Calculated properties

optB88-vdW//rev-vdW-DF2 gives NiCl adsorbed on Ni-terminated δ-Ni2Si(100) (axes b < a < c) precovered with 22.9 Ni per nm² (in-plane cell area 1.05 nm²) (remark: the same calculation in rev-vdW-DF2 missed its lab check on clean surfaces) a formation energy (against Ni(s), HCl(g) and H2(g)) of -1.50 eV and a change in adsorption energy from the clean surface (positive if weaker) of -0.16 eV. r2SCAN meta-GGA predicts that the Ca_{Zr}–Ge_{Zr} pair in monoclinic ZrO2 (charge -2, atom: Ca with 7 O at 2.22 to 2.48 Å, part of the defect) has a Bader charge of Ca (ground state) of 1.58 e. r2SCAN+rVV10 gives the reaction GeH3Cl(g) → GeH3* + Cl* (dissociative adsorption) at the two atoms of one dimer (bare Ge and bare Ge) on H-terminated Ge(001)-(2×1) except at the reaction site (A = 2.56 nm² per surface cell) a length of the new Ge-Ge bond in the product of 2.42 Å and a length of the new Cl-Ge bond in the product of 2.20 Å. LAK on r2SCAN geometries gives GaP (F-43m) with Be on 6.25% of the Ga sites (1.5×10²¹ cm⁻³) (periodic array of neutral dopants, at the undoped r2SCAN lattice, no spin-orbit coupling) (remark: the same calculation in HSE06 missed its lab check) an optical effective mass of the holes of 0.519 m_e and a unscreened plasma energy of 2.02 eV. LAK on r2SCAN geometries predicts that an O atom (bonded to 1 In, 1 Ga and 1 Zn; to 1 In, 1 Ga and 2 Zn without the defect; 2.62 Å from the defect) at an O vacancy holding one H (charge -1; as H on metal; the missing O was bonded to 3 In and 1 Zn; nearest metals In at 2.1 Å, Zn at 2.3 Å, In at 2.4 Å, In at 2.4 Å and In at 3.1 Å) in amorphous In-Ga-Zn-O (In:Ga:Zn = 1:3:6) (remark: such values missed their lab check; a learned potential made the glass; it may ionize in a larger cell; metals trap two of the electrons, and in HSE06 such forms are almost never as stable as charge +1) has a quadrupole coupling C_Q of ¹⁷O of 3.53 MHz. r2SCAN meta-GGA gives the N_{i} defect in zincblende GaAs (F-43m) (total magnetic moment 1 μB for q = 0 and 0 μB for q = -1) (remark: such values missed their lab check) an emission width at 0 K (hole capture at charge -1) of 0.14 eV. DFT (PBEsol) predicts that MgAl2O4 (Fd-3m) (spinel structure, in shear on (111) along [1-10], other stresses relaxed) has a true shear stress (at 21% shear strain) of 10.5 GPa and a true shear stress (at 24.5% shear strain) of 11.4 GPa. r2SCAN+rVV10 predicts that the reaction AlBr* + F* + SiBr4(g) → AlBr2* + SiFBr3(g) at a top Al atom (originally bonded to 5 F) on α-AlF3 (11-20) surface (surface area of 1.39 nm² per cell) (remark: not checked against measurements; a state may be metastable) has a reaction energy of the ligand's uptake of 0.24 eV. BEEF-vdW on rev-vdW-DF2 geometries predicts that an ordered monolayer of the silanetriol C8H20O3Si (O-H* + R-Si(OH)3 → O-Si(OH)2R* + H2O, R = octyl) on hydroxylated m-HfO2(-111) surface, 2.3 terminal OH groups and 2.3 bridging OH groups per nm² (remark: not checked against measurements; the silanes aren't cross-linked; a small difference, which magnifies errors; at one density or more, protons moved, so the layer isn't quite the equation's product; at one density or more, includes a rearrangement of the surface) has a reaction energy per added molecule (on going from 2.29 to 4.58 per nm², negative if favourable) of -0.4 eV. finite-field PBEsol predicts that those unreacted O-H bonds that were held in place (1 per cell) around the step O-H* + SiMe3Cl → O-SiMe3* + HCl on amorphous SiO2 surface model (OH coverage = 4.1 nm⁻²) (in-plane cell area of 1.5 nm²) (remark: not checked against measurements; one small patch, and a learned potential made the glass; each bond is taken as a local mode) has a summed infrared intensity of their stretches (before the step, field normal to the surface) of 22 km/mol. r2SCAN+rVV10 gives one NO molecule in vitreous TiSi2O6 (site of lowest insertion energy in one supercell, nearest atom of the unperturbed glass 2.49 Å from its center, tightest contact N–Ti 2.73 Å, thermal motion neglected) (remark: a learned potential made the glass; bonds of the glass change; the search can miss sites where the gas takes an electron or reacts; counted from a lower form of the glass) a harmonic wavenumber of the guest with the glass held still (highest mode) of 1980 cm-1, a harmonic wavenumber of the guest with the glass held still (2nd highest mode) of 210 cm-1, a harmonic wavenumber of the guest with the glass held still (3rd highest mode) of 200 cm-1, a harmonic wavenumber of the guest with the glass held still (4th highest mode) of 110 cm-1, a harmonic wavenumber of the guest with the glass held still (5th highest mode) of 90 cm-1 and a harmonic wavenumber of the guest with the glass held still (6th highest mode) of 50 cm-1. LAK on r2SCAN geometries predicts that an O atom (bonded to 3 In at 2.07 to 2.11 Å) in amorphous In-Ga-Zn oxide (In:Ga:Zn = 4:1:1) (defect-free, quenched sample 7) (remark: such values missed their lab check; a learned potential made the glass) has a quadrupole coupling C_Q of ¹⁷O of 3.23 MHz. HSE06 hybrid DFT gives the F_{O}–V_{O} pair in θ-Al2O3 (C2/m) (charge 0, spin 1/2, on the O site with 3 Al at a mean 1.83 Å and the O site with 3 Al at a mean 1.79 Å, about C1 symmetry, nucleus: O with 3 Al at 1.75 to 1.89 Å, 3.09 Å from the atom with the most spin) a principal ¹⁷O hyperfine value (smallest in size) of -32.8 MHz, a principal ¹⁷O hyperfine value (middle in size) of -32.8 MHz, a principal ¹⁷O hyperfine value (largest in size) of -47.0 MHz and a core-polarization part of the isotropic ¹⁷O hyperfine coupling of 3.15 MHz. PBEsol ΔSCF on r2SCAN+rVV10 geometries predicts that a C atom (bonded to 3 H and C) of intact adsorbed EtSH on pristine β-Si3N4(10-10) (adsorbed at a surface density of 0.76 × 10¹⁴ per cm²) (remark: not checked against measurements) has a core-level C 1s binding-energy shift (relative to C bonded to 3 H and C in gaseous EtSH) of 0.18 eV. r2SCAN meta-GGA predicts that P42/nmc tetragonal Hf0.5Zr0.5O2 containing 6.25% silicon and 6.25% cerium on the metal sites (zero external stress, random alloy modelled by one Hf14Zr14Si2Ce2O64 SQS) (remark: not checked against measurements; the tetragonal cell is distorted, and is tetragonal only on average) has a computed band gap (counting any defect levels) of 2.39 eV. RPBE predicts that Sc diffusion in bulk hcp Ru (remark: the same calculation in r2SCAN missed its lab check) has a migration barrier of the pair of substitutional Sc and a vacancy on Ru sites of 2.15 eV.